Crystal, Case, Method, Remark, Result
"methylated amorphous SiO2 (a model of SiOCH), with 2.8 Si-CH3 and 1.4 OH per nm²", "reaction C2H3O2* + NH3 → AcOH + NH2* at a full inhibitor layer of acetic acid (bound by AcOH + OH* → C2H3O2* + H2O; 0.7 per nm²), 1.45 nm² cell", r2SCAN+rVV10, this method missed its lab check on layers' densities and losses; one patch of a glass that a learned potential made; the slab may have a lower form, "activation barrier relative to the adsorbed state 0.66 eV; E_TS − E(separated reactants) 0.29 eV; ΔE, separated reactants → adsorbed products -0.12 eV; overall reaction energy, separated reactants to separated products 0.44 eV; desorption energy of the gaseous by-product 0.57 eV"
Si(100)(2×1) with two F atoms per dimer (one on each Si), "etch step (*Si)2CF2 + HF(g) → (*Si)CHF2 + *SiF (HF breaking the C-Si back bond; once the site has reacted with 1 F2; C in place of the reacting Si atom), 1.18 nm² cell", r2SCAN+rVV10, this method missed its lab check on barriers, E_a (from the adsorbed state) 2.08 eV; relative TS energy (separated reactants = 0) 1.73 eV; reverse barrier 2.98 eV; ΔE‡_overall (maximum of E_j − E_i with state j after state i) 2.08 eV